| formula | space group | case | method | remark | E − E(I-42d ordering) [meV/atom] |
|---|---|---|---|---|---|
| orthorhombic Hf2RuPdP2 | Pmm2 | - | MACE-MPA-0 (machine-learned potential) | - | -3.670 |
| orthorhombic Ga2SiSe | Aem2 | - | WC | doubtful: it includes the strain energy of another functional's geometry | 21.35 |
| orthorhombic zinc tin arsenide | Pmm2 | - | DFT (PBEsol) | - | 2.025 |
| orthorhombic ordered Mg0.5Zn0.5Se | Pmm2 | - | CAM-B3LYP | doubtful: it includes the strain energy of another functional's geometry | 4.519 |
| CuInS2 | Fdd2 | I-4 order | r2SCAN meta-GGA | - | -0.001 |
| orthorhombic lithium aluminum selenide | Aem2 | - | WC | doubtful: it includes the strain energy of another functional's geometry | 53.05 |
| orthorhombic ordered In0.5Ga0.5Bi | Ama2 | - | DFT (PBEsol) | - | 5.882 |
| CuAsN2 | Fdd2 | I-4 order | Hartree-Fock | doubtful: it includes the strain energy of another functional's geometry | 0.020 |
| orthorhombic ordered AlP0.5Sb0.5 | Ama2 | - | rSCAN | doubtful: it includes the strain energy of another functional's geometry | 27.31 |
| orthorhombic BeSiSb2 | Pmm2 | - | HSE06 hybrid DFT | doubtful: it includes the strain energy of another functional's geometry | 2.905 |